{"formula": "SiH3Br(ads) → SiH3(ads) + Br(ads) on C54-TiSi2(131) (Si/Ti termination, a < b < c)", "xc": "harmonic transition-state theory on r2SCAN+rVV10//rev-vdW-DF2", "remark": "the same calculation in rev-vdW-DF2 missed its lab check on barriers; the saddle has no imaginary mode on a rigid slab; it probably has a faster way to split; the saddle is mainly another motion than the bond's breaking", "200 °C forward rate constant, log10(k/s⁻¹)": 6.8, "300 °C forward rate constant, log10(k/s⁻¹)": 7.9, "400 °C forward rate constant, log10(k/s⁻¹)": 8.6, "log10 of the backward rate constant in site⁻¹ s⁻¹ at 300 °C and unit coverages": -3.1, "log10 of the probability of reaction per surface impingement from the gas at 300 °C": 0.0}
{"formula": "the reaction SiHCl3* → SiCl3* + H* on Co/Si-terminated CoSi(100) precovered with 3.4 CH2CHCH2 per nm²", "case": "1.17 nm² cell", "xc": "harmonic transition-state theory on r2SCAN+rVV10//rev-vdW-DF2", "remark": "the same calculation in rev-vdW-DF2 missed its lab check on clean surfaces' barriers; the layer rearranges into a higher form than its reference, and a lower one may exist; the slab's lower magnetic state isn't used; may be too fast, as any rise to the separated fragments isn't counted", "200 °C forward rate constant, log10(k/s⁻¹)": 11.8, "300 °C forward rate constant, log10(k/s⁻¹)": 12.1, "400 °C forward rate constant, log10(k/s⁻¹)": 12.3, "decadic logarithm of the reactive sticking coefficient at 300 °C in the absence of blocking by the layer": 0.0}
{"formula": "the reaction SiHF* → SiF* + H* on Co/Si-terminated CoSi2(110)", "xc": "harmonic transition-state theory on r2SCAN+rVV10//rev-vdW-DF2", "remark": "the same calculation in rev-vdW-DF2 missed its lab check on barriers", "200 °C forward rate constant, log10(k/s⁻¹)": 11.8, "300 °C forward rate constant, log10(k/s⁻¹)": 12.0, "400 °C forward rate constant, log10(k/s⁻¹)": 12.1, "log10 of the backward rate constant in site⁻¹ s⁻¹ at 300 °C and unit coverages": 6.1}
{"formula": "the reaction Al(C2H5)3* → Al(C2H5)2* + C2H5* on Al-terminated Al3Ta(110) precovered with 7.2 Cl per nm²", "case": "1.4 nm² cell", "xc": "harmonic transition-state theory on RPBE//rev-vdW-DF2", "remark": "the surface itself rearranges; the layer rearranges into a lower form than its reference; the barrier may be far too high, as the path may not begin at the reactant's lowest pose; counts from the reactant's rearranged layer; the top may be too high, as its layer is in a higher form than the reactant's; may include a further rebuilding of the surface; may be too fast, as any rise to the separated fragments isn't counted; the reactant is unbound in this method, so this means little", "200 °C forward rate constant, log10(k/s⁻¹)": 5.0, "300 °C forward rate constant, log10(k/s⁻¹)": 6.1, "400 °C forward rate constant, log10(k/s⁻¹)": 6.9}
{"formula": "CH3CC* → CH2CC* + H* on Al/Cu-terminated η2-CuAl(001) (axes b < c < a)", "xc": "harmonic transition-state theory on optB88-vdW//rev-vdW-DF2", "remark": "the same calculation in rev-vdW-DF2 missed its lab check on barriers", "200 °C forward rate constant, log10(k/s⁻¹)": -2.2, "300 °C forward rate constant, log10(k/s⁻¹)": 0.1, "400 °C forward rate constant, log10(k/s⁻¹)": 1.7, "log10 of the backward rate constant in site⁻¹ s⁻¹ at 300 °C and unit coverages": 0.8}
{"formula": "reaction Mo(CH2CHCH2)Cp(CO)2* + O* → Mo(CH2CHCH2)Cp(CO)* + CO2* on Mo(321)", "xc": "harmonic transition-state theory on RPBE//rev-vdW-DF2", "remark": "an adsorbate's ring lies on the surface, and has nearly left its metal; the barrier may be too low, as DFT didn't follow the whole path", "log10 of the forward rate constant in s⁻¹ at 200 °C, per site at unit coverages": -11.3, "log10 of the forward rate constant in s⁻¹ at 300 °C, per site at unit coverages": -7.0, "log10 of the forward rate constant in s⁻¹ at 400 °C, per site at unit coverages": -4.0, "log10 of the backward rate constant in site⁻¹ s⁻¹ at 300 °C and unit coverages": -5.9}
{"formula": "the reaction Ru(C2H5)Cp(CO)2* → Ru(C2H5)(CO)2* + (Cp)* on Ru(0001) precovered with 7.5 NH per nm²", "case": "1.59 nm² cell", "xc": "harmonic transition-state theory on optB88-vdW//rev-vdW-DF2", "remark": "the same calculation in rev-vdW-DF2 missed its lab check on clean surfaces' barriers; the layer has a lower arrangement that the search missed; may be too fast, as any rise to the separated fragments isn't counted", "200 °C forward rate constant, log10(k/s⁻¹)": -3.0, "300 °C forward rate constant, log10(k/s⁻¹)": 0.2, "400 °C forward rate constant, log10(k/s⁻¹)": 2.5}
{"formula": "C2H4* → 2 CH2* on Hf/N-terminated HfN(100)", "xc": "harmonic transition-state theory on rev-vdW-DF2", "remark": "this method missed its lab check on barriers", "200 °C forward rate constant, log10(k/s⁻¹)": -3.2, "300 °C forward rate constant, log10(k/s⁻¹)": -0.3, "400 °C forward rate constant, log10(k/s⁻¹)": 1.7, "log10 of the backward rate constant in site⁻¹ s⁻¹ at 300 °C and unit coverages": 6.1, "log10 of the probability of reaction per surface impingement from the gas at 300 °C": -8.0}
{"formula": "the reaction Al(C2H5)2(MeCp)* → Al(C2H5)2* + (MeCp)* on Al-terminated D023-ZrAl3(110)", "xc": "harmonic transition-state theory on rev-vdW-DF2", "remark": "this method missed its lab check on barriers; a reactant or product has no intact minimum", "200 °C forward rate constant, log10(k/s⁻¹)": 10.0, "300 °C forward rate constant, log10(k/s⁻¹)": 10.4, "400 °C forward rate constant, log10(k/s⁻¹)": 10.7, "log10 of the probability of reaction per surface impingement from the gas at 300 °C": 0.0}
{"formula": "reaction Rh(Cp)* → Rh(cyclo[CCHCHCHCH])* + H* on Si-terminated MnP-type RhSi(011) (axes b < a < c) precovered with 15.2 Si per nm²", "case": "periodic surface cell of 1.58 square nanometres", "xc": "harmonic transition-state theory on rev-vdW-DF2", "remark": "this method missed its lab check on clean surfaces' barriers; the surface itself rearranges", "200 °C forward rate constant, log10(k/s⁻¹)": -0.4, "300 °C forward rate constant, log10(k/s⁻¹)": 1.8, "400 °C forward rate constant, log10(k/s⁻¹)": 3.4}
{"formula": "reaction Ru(dmbd)(CO)3* → Ru(CH3C(CH2)C(CH2)CH2)(CO)3* + H* on Al-terminated RuAl(100) precovered with 14.9 Al per nm²", "case": "1.61 nm² cell, dmbd: 2,3-dimethylbutadiene", "xc": "harmonic transition-state theory on rev-vdW-DF2", "remark": "this method missed its lab check on clean surfaces' barriers; the surface itself rearranges; an adsorbed state may be short-lived; the barrier may be far too high, as the path may not begin at the reactant's lowest pose; the layer is metastable; DFT didn't follow the whole path; may be too fast, as any rise to the separated fragments isn't counted", "200 °C forward rate constant, log10(k/s⁻¹)": -1.3, "300 °C forward rate constant, log10(k/s⁻¹)": 1.1, "400 °C forward rate constant, log10(k/s⁻¹)": 2.8}
{"formula": "dissociation of surface-bound cyclo[CH2CH2CH2CH2CH2] into cyclo[CH2CH2CH2CH2CH]* and H* on NiAl(100) terminated by Al", "xc": "harmonic transition-state theory on r2SCAN+rVV10//rev-vdW-DF2", "remark": "the same calculation in rev-vdW-DF2 missed its lab check on barriers", "200 °C forward rate constant, log10(k/s⁻¹)": 4.5, "300 °C forward rate constant, log10(k/s⁻¹)": 5.7, "400 °C forward rate constant, log10(k/s⁻¹)": 6.6, "log10 of the backward rate constant in site⁻¹ s⁻¹ at 300 °C and unit coverages": -0.6, "log10 of the probability of reaction per surface impingement from the gas at 300 °C": -6.6}
{"formula": "reaction IrCp(CO)2* → IrCp(CO)* + CO* on Ir(111) precovered with 3.7 NH per nm²", "case": "periodic surface cell of 1.61 square nanometres", "xc": "harmonic transition-state theory on rev-vdW-DF2", "remark": "this method missed its lab check on clean surfaces' barriers; an adsorbate's ring lies on the surface, and has nearly left its metal; the layer has a lower arrangement that the search missed; the search may have missed a lower arrangement of the layer; may be too fast, as any rise to the separated fragments isn't counted", "200 °C forward rate constant, log10(k/s⁻¹)": 8.1, "300 °C forward rate constant, log10(k/s⁻¹)": 9.0, "400 °C forward rate constant, log10(k/s⁻¹)": 9.6}
{"formula": "reaction Mo((CH3)3CN)2(NH2)* → Mo((CH3)3CN)(NH2)* + (CH3)3CN* on Mo/N-terminated β-Mo2N(001)", "xc": "harmonic transition-state theory on r2SCAN+rVV10//rev-vdW-DF2", "remark": "the same calculation in rev-vdW-DF2 missed its lab check on barriers; the program warned about an electronic state; only an estimate, as no saddle converged", "200 °C forward rate constant, log10(k/s⁻¹)": 4.2, "300 °C forward rate constant, log10(k/s⁻¹)": 5.8, "400 °C forward rate constant, log10(k/s⁻¹)": 6.9, "log10 of the backward rate constant in site⁻¹ s⁻¹ at 300 °C and unit coverages": 4.6}
{"formula": "HF(ads) → F(ads) + H(ads) on Al/Ir-terminated IrAl(110) with a preadsorbed F coverage of 11.7 nm⁻²", "case": "periodic surface cell of 1.02 square nanometres", "xc": "harmonic transition-state theory on optB88-vdW//rev-vdW-DF2", "remark": "the same calculation in rev-vdW-DF2 missed its lab check on clean surfaces' barriers; the surface itself rearranges; the layer rearranges into a lower form than its reference; the layer has a lower arrangement that the search missed; counts from the reactant's rearranged layer; the top may be too high, as its layer is in a higher form than the reactant's; may include a further rebuilding of the surface", "200 °C forward rate constant, log10(k/s⁻¹)": 6.5, "300 °C forward rate constant, log10(k/s⁻¹)": 7.7, "400 °C forward rate constant, log10(k/s⁻¹)": 8.6}
{"formula": "Al(C2H5)F2(ads) → Al(C2H5)F(ads) + F(ads) on Al-terminated Ni2Al3(10-11)", "xc": "harmonic transition-state theory on RPBE//rev-vdW-DF2", "200 °C forward rate constant, log10(k/s⁻¹)": 8.7, "300 °C forward rate constant, log10(k/s⁻¹)": 9.5, "400 °C forward rate constant, log10(k/s⁻¹)": 10.1, "log10 of the backward rate constant in site⁻¹ s⁻¹ at 300 °C and unit coverages": 12.0, "log10 of the probability of reaction per surface impingement from the gas at 300 °C": 0.0}
{"formula": "the reaction SiHCH3* → SiCH3* + H* on Si-terminated Mo5Si3(110)", "xc": "harmonic transition-state theory on rev-vdW-DF2", "remark": "this method missed its lab check on barriers", "200 °C forward rate constant, log10(k/s⁻¹)": 9.7, "300 °C forward rate constant, log10(k/s⁻¹)": 10.2, "400 °C forward rate constant, log10(k/s⁻¹)": 10.6, "log10 of the backward rate constant in site⁻¹ s⁻¹ at 300 °C and unit coverages": 7.1}
{"formula": "reaction Al(CH3CH(CH2)CH3)(Cp)* → Al(Cp)* + CH3CH(CH2)CH3* on Al-terminated γ-TiAl(110)", "xc": "harmonic transition-state theory on optB88-vdW//rev-vdW-DF2", "remark": "the same calculation in rev-vdW-DF2 missed its lab check on barriers; no saddle, as the path falls straight to the products", "200 °C forward rate constant, log10(k/s⁻¹)": 10.5, "300 °C forward rate constant, log10(k/s⁻¹)": 10.8, "400 °C forward rate constant, log10(k/s⁻¹)": 11.0, "log10 of the backward rate constant in site⁻¹ s⁻¹ at 300 °C and unit coverages": 10.2}
{"formula": "reaction Ni(CH2CHCH2)(Cp)* → Ni(CH2CHCH2)* + (Cp)* on Si-terminated NiSi2(111) precovered with 7.8 Cl per nm²", "case": "periodic surface cell of 1.15 square nanometres", "xc": "harmonic transition-state theory on rev-vdW-DF2", "remark": "this method missed its lab check on clean surfaces' barriers; the surface itself rearranges; the layer rearranges into a higher form than its reference, and a lower one may exist; DFT didn't follow the whole path; may be too fast, as any rise to the separated fragments isn't counted", "200 °C forward rate constant, log10(k/s⁻¹)": -15.4, "300 °C forward rate constant, log10(k/s⁻¹)": -10.7, "400 °C forward rate constant, log10(k/s⁻¹)": -7.3, "decadic logarithm of the reactive sticking coefficient at 300 °C in the absence of blocking by the layer": -22.3}
{"formula": "H elimination from adsorbed CH3OH to adsorbed CH2OH on Si-terminated ZrSi2(021) (lattice axes c < a < b)", "xc": "harmonic transition-state theory on optB88-vdW//rev-vdW-DF2", "remark": "the same calculation in rev-vdW-DF2 missed its lab check on barriers", "200 °C forward rate constant, log10(k/s⁻¹)": -2.6, "300 °C forward rate constant, log10(k/s⁻¹)": -0.1, "400 °C forward rate constant, log10(k/s⁻¹)": 1.7, "log10 of the backward rate constant in site⁻¹ s⁻¹ at 300 °C and unit coverages": -5.6, "log10 of the probability of reaction per surface impingement from the gas at 300 °C": -9.9}
{"formula": "the reaction HI* + Cl* → HCl* + I* on Rh(111) precovered with 6.0 Cl per nm²", "case": "1.01 nm² cell", "xc": "harmonic transition-state theory on r2SCAN+rVV10//rev-vdW-DF2", "remark": "the same calculation in rev-vdW-DF2 missed its lab check on clean surfaces' barriers; the barrier may be too low, as DFT didn't follow the whole path; DFT didn't follow the whole path; the slab's lower magnetic state isn't used", "log10 of the forward rate constant in s⁻¹ at 200 °C, per site at unit coverages": 5.2, "log10 of the forward rate constant in s⁻¹ at 300 °C, per site at unit coverages": 6.4, "log10 of the forward rate constant in s⁻¹ at 400 °C, per site at unit coverages": 7.3, "log10 of the backward rate constant in site⁻¹ s⁻¹ at 300 °C and unit coverages": 1.2}
{"formula": "surface reaction cyclo[C(CH3)CH2CH2CH2CH2]* → cyclo[C(CH3)CH2CH2CH2CH]* + H* over the Si-terminated (210) facet of HfSi (axes b < c < a)", "xc": "harmonic transition-state theory on optB88-vdW//rev-vdW-DF2", "remark": "the same calculation in rev-vdW-DF2 missed its lab check on barriers", "200 °C forward rate constant, log10(k/s⁻¹)": 9.8, "300 °C forward rate constant, log10(k/s⁻¹)": 10.5, "400 °C forward rate constant, log10(k/s⁻¹)": 11.0, "log10 of the backward rate constant in site⁻¹ s⁻¹ at 300 °C and unit coverages": 8.1}
{"formula": "splitting of surface-bound AlH(CH3)2 into surface-bound Al(CH3)2 and H on the Al/Sc-terminated (111) face of Al3Sc already carrying 10.3 adsorbed scandium atoms per square nanometer", "case": "periodic surface cell of 1.16 square nanometres", "xc": "harmonic transition-state theory on r2SCAN+rVV10//rev-vdW-DF2", "remark": "the same calculation in rev-vdW-DF2 missed its lab check on clean surfaces' barriers; the program warned about an electronic state; it may split as it lands; may include the slab's own magnetism", "200 °C forward rate constant, log10(k/s⁻¹)": 11.6, "300 °C forward rate constant, log10(k/s⁻¹)": 12.0, "400 °C forward rate constant, log10(k/s⁻¹)": 12.2}
{"formula": "reaction Cu(P(CH3)3)(acac)* → Cu(acac)* + P(CH3)3* on Al-terminated θ-CuAl2(001) precovered with 15.9 Al per nm²", "case": "1.83 nm² cell, acac: acetylacetonate", "xc": "harmonic transition-state theory on r2SCAN+rVV10//rev-vdW-DF2", "remark": "the same calculation in rev-vdW-DF2 missed its lab check on clean surfaces' barriers; an adsorbed state may be short-lived; may be too fast, as any rise to the separated fragments isn't counted", "200 °C forward rate constant, log10(k/s⁻¹)": 8.4, "300 °C forward rate constant, log10(k/s⁻¹)": 9.5, "400 °C forward rate constant, log10(k/s⁻¹)": 10.2}